{"formula": "M-phase (P21/c) Hf0.5Zr0.5O2 (111) film with 5 layers of metal ions and vacuum on both sides", "case": "alternating Hf and Zr planes, 3 HCl adsorbed per 49 Å² cell on each surface", "xc": "r2SCAN+rVV10", "remark": "not checked against measurements", "⟨d(Cl–cation)⟩ for surface Cl bound to 1 cation [Å]": 2.48, "average Bader charge of surface Cl bonded to 1 cation [e]": -0.66, "avg. bond length of surface O (CN = 3) [Å]": 2.09, "average Bader charge on surface O atoms bonded to 3 cations [e]": -1.30, "avg. bond length of surface O (CN = 4) [Å]": 2.20, "average Bader charge on surface O atoms bonded to 4 cations [e]": -1.35}